First-principles data

The band of the wag of NH2 bonded to Hf and Si (the higher in wavenumber of 2 such; one mode per cell) at the reacting site after the step N-H* + HfCl4 → N-HfCl3* + HCl on α-cristobalite SiO2(101) with 4.9 NH2 per nm² (1.6 nm² cell) was studied in PBEsol (remark: not checked against measurements; one of several forms of this termination; the product may have lower forms), where its surface-normal component of the infrared intensity per cell equals 69 km/mol. The band of the Si-N stretch of NH2 bonded to Si (3 modes per cell) at the reacting site before the step N-H* + SiMe3(NMe2) → N-SiMe3* + HNMe2 on Si(100)-(2×1), with one NH2 and one H on each dimer, and every NH2 on the same side of the row (1.2 nm² cell) was studied in rev-vdW-DF2 (remark: not checked against measurements), where its surface-normal component of the infrared intensity per cell equals 28 km/mol. The band of the symmetric N-H stretch of weakly hydrogen-bonded NH2 bonded to Si (3 modes per cell) at the reacting site before the step N-H* + Si(nPr)(OMe)3 → N-Si(nPr)(OMe)2* + MeOH on β-phase Si3N4 (0001) surface with areal densities of 6.0 NH2/nm² and 6.0 NH/nm² (1.5 nm² cell) was studied in r2SCAN+rVV10 (remark: not checked against measurements), where its surface-normal component of the infrared intensity per cell equals 0.0 km/mol. Within PBEsol, the band of the antisymmetric Hf-O stretch of O bonded to Hf and Zr (mixed with the Zr-O stretch of O bonded to Hf and Zr; antisymmetric Zr-O stretch of O bonded to Hf and three Zr; 2 modes per cell) at the reacting site after the step O-H* + O-HfCl3* → (O)2HfCl2* + HCl (earlier: HfCl4 binds at O-H and loses Cl as HCl) on hydroxylated (-111) surface of monoclinic ZrO2 with 4.5 bridging OH groups per nm² (1.3 nm² cell) (remark: not checked against measurements; the product may have lower forms; less sure, as it couples to atoms that were held) is found to have a surface-normal component of the infrared intensity per cell of 4.8 km/mol. The band of the bend of SH bonded to Ge (the lower in wavenumber of 2 such; one mode per cell) at the reacting site before the step S-H* + HfCl4 → S-HfCl3* + HCl on Ge(100)-(2×1) surface made up of H–Ge–Ge–SH dimers with all SH groups on one side of the row (1.3 nm² cell) was studied in PBEsol (remark: not checked against measurements; rough, from few k-points), where its integrated IR absorption intensity per cell, summed over both in-plane polarisations equals 60 km/mol. Within r2SCAN+rVV10, the band of the twist of CH2 bonded to C and Ru (mixed with the rock of CH2 bonded to C and Ru; the higher in wavenumber of 2 such; one mode per cell) at the reacting site after the step Ru(dmbd)(CO)3 → Ru(dmbd)(CO)2* + CO* (dmbd = 2,3-dimethylbutadiene) on uncovered (111) face of aluminum (1.1 nm² cell) (remark: not checked against measurements; the product may have lower forms) is found to have a surface-normal component of the infrared intensity per cell of 0.0 km/mol. Within PBEsol, the band of the C-C stretch of CH bonded to two C and Co (the lower in wavenumber of 2 such; one mode per cell) at the reacting site after the step CoCp(CO)2 → Co(C5H5)(CO)* + CO* on bare Mo(110) (1.1 nm² cell) (remark: not checked against measurements; the product may have lower forms) is found to have a surface-normal component of the infrared intensity per cell of 1.7 km/mol. The band of the Ru-O stretch of O bonded to Mo and Ru (one mode per cell) at the reacting site after the step MoO2Cl* → MoO2* + Cl* (earlier: MoO2Cl2 dissociates at its bond to Cl) on uncovered (0001) face of ruthenium (1.0 nm² cell) was studied in r2SCAN+rVV10 (remark: not checked against measurements; the product may have lower forms), where its surface-normal component of the infrared intensity per cell equals 6.0 km/mol. The band of the twist of CH2 bonded to C and Ir (mixed with the rock of CH3 bonded to C; one mode per cell) at the reacting site after the step ZnEt* → Zn* + Et* (earlier: ZnEt2 dissociates at its bond to Et) on uncovered (111) face of iridium (1.0 nm² cell) was studied in PBEsol (remark: not checked against measurements; the product may have lower forms), where its surface-normal component of the infrared intensity per cell equals 0.0 km/mol. The band of the bend of OH bonded to two Hf (the 3rd highest in wavenumber of 4 such; one mode per cell) at the reacting site after the step O-H* + Si(nPr)Cl3 → O-Si(nPr)Cl2* + HCl on (-111) facet of monoclinic HfO2 hydroxylated to 2.3 terminal and 2.3 bridging OH sites per nm² (1.3 nm² cell) was studied in r2SCAN+rVV10 (remark: not checked against measurements; the product may have lower forms), where its surface-normal component of the infrared intensity per cell equals 11 km/mol. Within PBEsol, the band of the symmetric N-C stretch of CH3 bonded to N (3 modes per cell) at the reacting site after the step O-H* + Hf(NMe2)4 → O-Hf(NMe2)3* + HNMe2 on hydroxylated MgO(111), with 13.1 bridging OH per nm² (0.9 nm² cell) (remark: not checked against measurements; the product may have lower forms; rough, from few k-points) is found to have an integrated IR absorption intensity per cell, summed over both in-plane polarisations of 490 km/mol. The band of the O-H stretch of OH bonded to Ga (one mode per cell) at the reacting site before the step O-AlCl2* + H2O → O-AlCl(OH)* + HCl (earlier: AlCl3 monomer binds at O-H and loses Cl as HCl) on amorphous InGaZnO4 with 6.9 OH per nm² (1.2 nm² cell) was studied in r2SCAN+rVV10 (remark: not checked against measurements; one small patch, and a learned potential made the glass), where its surface-normal component of the infrared intensity per cell equals 9.1 km/mol.